DFT results

Calculations on Hg4ZnSe2Te3 [Imm2] (shear strain of +3% between the [001] and [010] directions) with PBEsol yield a lowest optical phonon at the zone centre (negative if imaginary) of 14.87 cm⁻¹.